O vacancy near the interface of orthorhombic HfO2(100) on amorphous SiO2, 5.7 Å into the amorphous SiO2 from interface 1, at a site bonded to 2 Si by HSE (remark: one site in one model; includes a wider rearrangement of the stack; this method missed its lab check) => transition level above valence band of orthorhombic HfO2 (+2/0) 2.45 eV, transition level below conduction band of orthorhombic HfO2 (+2/0) 3.58 eV, transition level above valence band of amorphous SiO2 (+2/0) 2.92 eV, transition level below conduction band of amorphous SiO2 (+2/0) 4.55 eV